First-principles data

Calculations on tetragonal BiCa₂Pb₂SSb (I4mm, #107) with MACE-MPA-0 (machine-learned potential) yield a formation energy of -0.64 eV per atom. With CAM-B3LYP, we obtain for hexagonal CoNa₆Se₄ (P6₃mc, #186) a theoretical widest gap near the Fermi level of 5.192 eV, a theoretical gap between filled and empty levels of 5.192 eV and a largest spin moment on one atom of 2.557 μB. With MACE-MPA-0 (machine-learned potential), we obtain for tetragonal BiPd₄Pt₄(100) surface (I4/mmm, #139) (16.9 Å film) a surface energy of 1.55 J/m². Calculations on the (100) surface of BaScSi (P4/nmm) (9.5 Å film) with MGGAC yield a work function of 2.95 eV. With PBEsol+D3(BJ), we obtain for Ge_{Al} (site 4 of 4) in trigonal Al₂InP₃ (P3m1, #156) (1 in 16) (remark: doubtful: the moment doesn't fit the electron count, so bands are partly filled on this k-mesh) a net spin moment of the cell of 0.555 μB and a largest spin moment on one atom of 0.099 μB. With MACE-MPA-0 (machine-learned potential), we obtain for neutral V_{Li} (site 2 of 2) in tetragonal GeLi₂MgTe₄ (I4̄, #82) (32-atom cell, from the pure elements) a formation energy of 2.22 eV. With r2SCAN meta-GGA, we obtain for tetragonal C₅Hf₄Ti(100) surface (I4/m, #87) (7.2 Å film) a mean distance to the nearest neighbour of 2.156 Å, a distance between the film's outermost nuclei of 6.535 Å and a shortest distance between two atoms of 2.046 Å. Calculations on tetragonal AlBaGa₃(100) surface (I4mm, #107) (13.6 Å film) with N12 (remark: doubtful: it includes the strain energy of another functional's geometry) yield a surface energy of 0.83 J/m². Calculations on the (110) surface of Nb5CrMn4 (P4/mmm) (8.6 Å film) with r2SCAN meta-GGA yield a density of states within about 0.2 eV of the Fermi level of 0.590 states/eV per atom, a spin polarisation near the Fermi level of -36.02 % and a largest spin moment on one atom of 3.159 μB. With DFT-LDA, we obtain for tetragonal Au₂SnSrZn(100) surface (I4̄m2, #119) (8.8 Å film) (remark: doubtful: it includes the strain energy of another functional's geometry) a surface energy of 1.11 J/m². Calculations on orthorhombic Hg₂MgSSe₂ (Cmc2₁, #36) with DFT (PBEsol) yield a volume of 26.6 Å³ per atom. With r2SCAN meta-GGA, we obtain for neutral Si_{C} (site 2 of 2) in monoclinic C₂GeSi₁₁ (Cm, #8) (28-atom cell) a density of states within about 0.4 eV of the Fermi level of 0.040 states/eV per atom. Calculations on Br_{O} (site 1 of 2) in hexagonal SiO₂ (silicon(IV) oxide) (P6₃22, #182) (1 in 24) with GW (G0W0@r2SCAN) yield a theoretical widest gap near the Fermi level of 4.150 eV and a theoretical gap between filled and empty levels of 3.531 eV. When undoped SiO2 (phase not stated) is measured, the band gap is 9.0 eV (300 K). With SevenNet-l3i5 (machine-learned potential), we obtain for a neutral Co vacancy in SrCo6S8 (R-3) (30-atom cell, from the pure elements) a formation energy of 1.29 eV. With r2SCAN-L, we obtain for a neutral Cd-on-Ga antisite in CdGa2SiO6 (P-3m1) (40-atom cell, from the pure elements) (remark: doubtful: it includes the strain energy of another functional's geometry) a formation energy of 3.89 eV. With r2SCAN meta-GGA, we obtain for tetragonal InPt₂U₂(100) surface (P4₂/mnm, #136) (11.1 Å film) (remark: doubtful: the cells may differ in a second way, such as a distortion that only some of them made, so their differences needn't come from the stated change) a net magnetic moment of 0.93 μB per atom.